Calculated properties

Compound; System; Method; Remark; Result
wet-etch step in which aqueous H2PO4⁻ breaks the Si-O bond of the SiO2 cluster model Si(OH)2F-OSi(OH)3; 1 M etchant, 3 more waters treated explicitly, associative channel; LC-ωPBE-D3(BJ)/SMD//B3LYP-D4; this method missed its lab check; "Gibbs free energy barrier at 25 °C (largest rise from the reactants or any preceding minimum) 48.7 kJ/mol; log10 k (Eyring, per bond, k in s⁻¹, 25 °C, 1 M etchant) 4.3"
aqueous-phase Si–O bond scission by H3PO4 in the Si model cluster Si(SiH3)3-OH; with 3 extra water molecules treated explicitly, 1 mol L⁻¹ etchant, direct pathway involving no adduct; PBE0-D3(BJ)/SMD//B3LYP-D4; this method missed its lab check; "Gibbs free energy barrier at 25 °C (largest rise from the reactants or any preceding minimum) 59.8 kJ/mol; log10 k (Eyring, per bond, k in s⁻¹, 25 °C, 1 M etchant) 2.3"
Ge-O bond breaking by H3PO4(aq) in GeO2 modeled as a Ge(OH)3-OGe(OH)3 cluster; 1 M etchant, 3 more waters treated explicitly, associative channel; ωB97M-V/SMD//B3LYP-D4; this method missed its lab check; "Gibbs free energy barrier at 25 °C (largest rise from the reactants or any preceding minimum) 39.0 kJ/mol; log10 k (Eyring, per bond, k in s⁻¹, 25 °C, 1 M etchant) 6.0; log k_2 (Eyring, per bond, k_2 in M⁻¹ s⁻¹, 25 °C, infinite dilution) 6.0"
Si-Si bond cleavage in Si(SiH3)F2-SiH3 (a cluster model of silicon) by HF in aqueous solution; 1 M etchant, 4 more waters treated explicitly, associative channel; ωB97M-V/SMD//B3LYP-D4; this method missed its lab check; "Gibbs free energy barrier at 25 °C (largest rise from the reactants or any preceding minimum) 64.0 kJ/mol; log10 k (Eyring, per bond, k in s⁻¹, 25 °C, 1 M etchant) 1.6; log k_2 (Eyring, per bond, k_2 in M⁻¹ s⁻¹, 25 °C, infinite dilution) 1.6"
Ge–Si bond oxidation in GeH2(OH)-SiH3 (SiGe cluster model) by aqueous H2O2; with 3 extra water molecules treated explicitly, 1 mol L⁻¹ etchant, oxidation via a multistep mechanism; r2SCAN-D4/SMD//B3LYP-D4; "this method missed its lab check; ωB97M-V's barriers for Ge and SiGe are far above those from measured etch rates"; "Gibbs free energy barrier at 25 °C (largest rise from the reactants or any preceding minimum) 64.9 kJ/mol; log10 k (Eyring, per bond, k in s⁻¹, 25 °C, 1 M etchant) 1.4"
aqueous cleavage of the Si-H bond of SiH(SiH3)2-H (a cluster model of silicon) by two HF; 1 M pre-complexed etchant, +3 explicit H2O, associative route; ωB97M-V/C-PCM//B3LYP-D4; this method missed its lab check; "Gibbs free energy barrier at 25 °C (largest rise from the reactants or any preceding minimum) 106.7 kJ/mol; log10 of the pseudo-first-order Eyring rate constant per bond in s⁻¹ at 25 °C and 1 mol/L preassociated etchant -5.9"
aqueous Si(OH)F2-CH2SiH3 + H2O reaction (Si–C cleavage, cluster model of SiC or SiCO); associative route in pure H₂O, 3 explicit waters in addition to the reactants; ωB97M-V/SMD//B3LYP-D4; this method missed its lab check; "Gibbs free energy barrier at 25 °C (largest rise from the reactants or any preceding minimum) 160.2 kJ/mol; base-10 logarithm of the per-bond Eyring rate (s⁻¹) in neat water at 25 °C -15.3"
cleavage of the Si–O bond in the borosilicate glass model cluster SiF3–OB(OH)2 by aqueous HF in the presence of H3O⁺; associative mechanism, not the lowest pathway located, 3 additional explicit waters, preformed etchant complex at 1 mol/L; r2SCAN-D4/SMD//B3LYP-D4; this method missed its lab check; Gibbs free energy barrier at 25 °C (largest rise from the reactants or any preceding minimum) 42.2 kJ/mol